Simulation summary

* As dangling bond (backed by one Al, one Ga and one In) with added SH near the interface of Al2O3 on As-terminated In0.5Ga0.5As(001), interface 2: In$_{0.5}$Ga$_{0.5}$As(001)/Al$_{2}$O$_{3}$, lower In$_{0.5}$Ga$_{0.5}$As face, As termination, 0.8 Å into In$_{0.5}$Ga$_{0.5}$As: r2SCAN meta-GGA (remark: one site in one model; the passivant also bonds to other atoms; this method missed its lab check) S-H bond length (charge state 0) 1.354 Å, harmonic S-H stretch wavenumber (charge state 0) 2539 cm-1, anharmonic S-H stretch wavenumber (charge state 0) 2412 cm-1, harmonic S-D stretch wavenumber (charge state 0) 1823 cm-1, anharmonic S-D stretch wavenumber (charge state 0) 1758 cm-1